Within MS2, TiMnPt2 (P4/mmm) (on the lattice of ZrMnPt2) (remark: doubtful) is found to have an average DOS within approximately ±0.2 eV of the Fermi level of 0.678 states/eV per atom, an average v_F of 3.088 10⁵ m/s, a spin polarization P close to the Fermi level of -85.28 % and a largest atomic spin magnetic moment of 3.448 μB. Within r2SCAN, LaAuZn2Si (#44) (+2.4% uniaxial strain along [100], other dimensions held) is found to have an average DOS within approximately ±0.2 eV of the Fermi level of 0.345 states/eV per atom, an energy relative to the unstrained structure of 5.055 meV/atom and an applied uniaxial stress (σ > 0 for tension) of 3.536 GPa. Gd3Pb7 (#65) (on the lattice of Gd3Sn7) was studied in PBEsol, where its average DOS within approximately ±0.2 eV of the Fermi level equals 0.508 states/eV per atom, its spin polarization P close to the Fermi level equals -23.67 %, its polycrystalline shear modulus in the Voigt-Reuss-Hill approximation equals 37.81 GPa, its Hill-averaged Young's modulus equals 98.68 GPa, its largest atomic spin magnetic moment equals 7.006 μB and its ν (Hill average) equals 0.305. Within LDA (VWN), WAs (#109) is found to have an average DOS within approximately ±0.2 eV of the Fermi level of 0.653 states/eV per atom and an average v_F of 3.959 10⁵ m/s. Within r2SCAN, GeSnO2Cl2 (#99) is found to have an average DOS within approximately ±0.2 eV of the Fermi level of 0.410 states/eV per atom. Within r2SCAN, In3Au2Sb5 (C2/m) (on the lattice of In3Ga2Sb5) is found to have an average DOS within approximately ±0.2 eV of the Fermi level of 0.495 states/eV per atom. Within PBEsol, NbCo4Pt (#216) (+1.5% biaxial strain in the (001) plane) is found to have an average DOS within approximately ±0.2 eV of the Fermi level of 1.676 states/eV per atom, a spin polarization P close to the Fermi level of -66.54 %, a largest atomic spin magnetic moment of 1.255 μB, a magnetocrystalline anisotropy energy (MAE, easy axis positive) of 0.096 meV/atom, an E_MCA/V (easy axis positive) of 1.256 MJ/m³ and an orbital moment of the most magnetic element of 0.058 μB. Within MS-B86bl, In2PbFeCl6 (#148) is found to have an average DOS within approximately ±0.2 eV of the Fermi level of 0.520 states/eV per atom, a spin polarization P close to the Fermi level of -100 % and a largest atomic spin magnetic moment of 3.535 μB. WTiS4 (#8) was studied in r²SCAN+D3(BJ), where its average DOS within approximately ±0.2 eV of the Fermi level equals 0.458 states/eV per atom. Within LDA, Zr3Pd4In2 (#164) (at 3 GPa) is found to have an average DOS within approximately ±0.2 eV of the Fermi level of 0.542 states/eV per atom. Within PBEsol, HfCuSiP (#129) is found to have an average DOS within approximately ±0.2 eV of the Fermi level of 0.163 states/eV per atom. Within HSE06, ScInCS (P2/m) (+1% uniaxial strain along [001]) is found to have an average DOS within approximately ±0.2 eV of the Fermi level of 0.077 states/eV per atom. Hf2CrN (#194) was studied in optPBE-vdW (remark: not the ground state), where its average DOS within approximately ±0.2 eV of the Fermi level equals 0.643 states/eV per atom, its spin polarization P close to the Fermi level equals 7.93 % and its largest atomic spin magnetic moment equals 2.314 μB. TiSnTaSe6 (#156) was studied in rVV10, where its average DOS within approximately ±0.2 eV of the Fermi level equals 0.380 states/eV per atom. Within PBEsol, HfZrTaS6 (#156) (at 2 GPa) is found to have an average DOS within approximately ±0.2 eV of the Fermi level of 0.282 states/eV per atom. hexagonal NbB2 (+3.6% biaxial strain in the (10-10) plane) was studied in HSE12s, where its average DOS within approximately ±0.2 eV of the Fermi level equals 0.325 states/eV per atom and its average v_F equals 9.015 10⁵ m/s.